Computed values

hydroxylated monoclinic ZrO2(-111), with 4.5 bridging OH per nm², surface Zr atom (bonded to 6 O, and to Cl of the adsorbate; 1.2 Å below the adsorbate-free surface's top heavy atom) beside reacted SiH2Cl2 (split into SiH2 (on O) and 2 × Cl (on Zr)), coverage 0.75 per nm² by r²SCAN ΔSCF on r²SCAN+rVV10 geometries (remark: its lab check passed, but had no case like this; its calibration, in a metal, may not carry over; other products may be lower; less sure for a transition metal in a compound) => BE(Zr 3d5/2) relative to E_vac of the surface prior to adsorption (single-line experimental calibration) 186.29 eV